{"compound": "rhombohedral SnSi6C7", "space_group": "#146", "system": "neutral C_i defect, 28-atom cell, from the pure elements", "method": "r²SCAN", "E_f [eV]": 5.44}
{"compound": "orthorhombic rubidium potassium platinum telluride (RbKPtTe2)", "space_group": "#44", "system": "neutral V_Pt defect, 40-atom cell, from the pure elements", "method": "PBEsol", "E_f [eV]": 2.02}
{"compound": "Hf4ZnInC2", "space_group": "P-6m2", "system": "neutral Hf vacancy (site 2 of 2), 32-atom cell, from the pure elements", "method": "BEEF-vdW", "remark": "doubtful: it includes the strain energy of another functional's geometry", "E_f [eV]": 4.64}
{"compound": "CdHg2SeTe2", "space_group": "Imm2", "system": "neutral Te interstitial, 30-atom cell, from the pure elements", "method": "rSCAN", "remark": "doubtful: it includes the strain energy of another functional's geometry", "E_f [eV]": 1.23}
{"compound": "Y3IrPtAgIn3", "space_group": "P3", "system": "neutral Ag-on-In antisite, 27-atom cell, from the pure elements", "method": "r²SCAN", "E_f [eV]": 0.77}
{"compound": "cubic yttrium copper oxide (YCu3O4)", "space_group": "#223", "system": "neutral C_i defect, 32-atom cell, from the pure elements", "method": "MS0", "remark": "doubtful: it includes the strain energy of another functional's geometry", "E_f [eV]": 4.25}
{"compound": "triclinic intermetallic Pt3Ag2", "space_group": "#1", "system": "neutral V_Ag defect (site 2 of 4), 30-atom cell, Pt-rich", "method": "HSE06", "remark": "doubtful: it includes the strain energy of another functional's geometry", "E_f [eV]": 1.20}
{"compound": "monoclinic CrHfCN", "space_group": "#8", "system": "neutral V_C defect, 32-atom cell, from the pure elements", "method": "r²SCAN", "E_f [eV]": 1.74}
{"compound": "tetragonal copper zinc iodide (Cu2ZnI4)", "space_group": "#121", "system": "neutral I_Cu defect, 35-atom cell, from the pure elements", "method": "PBEsol", "E_f [eV]": 1.06}
{"compound": "tetragonal intermetallic RuCu4Al10", "space_group": "#139", "system": "neutral V_Al defect (site 2 of 3), 30-atom cell, from the pure elements", "method": "HSE06", "remark": "doubtful: it includes the strain energy of another functional's geometry", "E_f [eV]": 2.01}
{"compound": "Hf2TaMoSi2", "space_group": "Pmc21", "system": "neutral Ta vacancy, 24-atom cell, from the pure elements", "method": "r2SCAN+SOC", "E_f [eV]": 3.45}
{"compound": "Sc2S", "space_group": "P4/nmm", "system": "neutral Sc vacancy (5-fold site), 24-atom cell, S-rich", "method": "PBEsol", "E_f [eV]": 0.04}
{"compound": "orthorhombic Zr4VC2N3", "space_group": "#44", "system": "neutral v_N defect (site 1 of 3), 30-atom cell, from the pure elements", "method": "HSE06", "remark": "doubtful: it includes the strain energy of another functional's geometry", "E_f [eV]": 2.30}
{"compound": "Ga3NP2", "space_group": "Imm2", "system": "neutral Ga-on-P antisite, 30-atom cell, from the pure elements", "method": "r2SCAN+D3(BJ)", "E_f [eV]": 2.66}
{"compound": "monoclinic magnesium zirconium oxide (Mg2ZrO4)", "space_group": "#12", "system": "neutral V_O defect (next to 2 Mg and 2 Zr), 42-atom cell, from the pure elements", "method": "WC", "remark": "doubtful: it includes the strain energy of another functional's geometry", "E_f [eV]": 6.47}
{"compound": "TiRh4Al5", "space_group": "P4/mmm", "system": "neutral Al vacancy (site 2 of 3), 40-atom cell, from the pure elements", "method": "r²SCAN", "E_f [eV]": 2.66}
{"compound": "rhombohedral intermetallic La3Ru2", "space_group": "#167", "system": "neutral H_i defect, 30-atom cell, La-rich", "method": "PBEsol", "E_f [eV]": -0.63}
{"compound": "Y8CN3", "space_group": "R-3m", "system": "neutral Y interstitial, 48-atom cell, from the pure elements", "method": "optB88-vdW", "remark": "doubtful: it includes the strain energy of another functional's geometry", "E_f [eV]": 3.73}
{"compound": "trigonal barium scandium niobium oxide (Ba3Sc2NbO9)", "space_group": "#164", "system": "neutral V_Sc defect, 30-atom cell, from the pure elements", "method": "r²SCAN", "E_f [eV]": 15.59}
{"compound": "Hf4AlC3", "space_group": "P63/mmc", "system": "neutral H interstitial, 48-atom cell, from the pure elements", "method": "PBEsol", "E_f [eV]": -0.55}
{"compound": "SnGe9Si2", "space_group": "Cm", "system": "neutral Sn-on-Si antisite (site 2 of 2), 36-atom cell, from the pure elements", "method": "r²SCAN", "E_f [eV]": 0.30}
{"compound": "In3NAsSb", "space_group": "Cm", "system": "neutral N vacancy, 36-atom cell, from the pure elements", "method": "r²SCAN", "E_f [eV]": 0.24}
{"compound": "tetragonal calcium rhodium aluminum silicide (Ca2Rh3AlSi4)", "space_group": "#115", "system": "neutral V_Rh defect (5-fold site), 30-atom cell, from the pure elements", "method": "MACE-MPA-0 (machine-learned potential)", "E_f [eV]": 2.12}
{"compound": "rhombohedral intermetallic Ta3W4Mo", "space_group": "#146", "system": "neutral V_Mo defect, 32-atom cell, from the pure elements", "method": "HSE06", "remark": "doubtful: it includes the strain energy of another functional's geometry", "E_f [eV]": 3.73}